{"compound": "bare Ir(111)", "system": "reacted HBr (split into Br (on Ir) and H (on Ir)), coverage 0.98 per nm²", "method": "r²SCAN on r²SCAN+rVV10 geometries", "remark": "other products may be lower", "work function with the adsorbate [eV]": 5.25}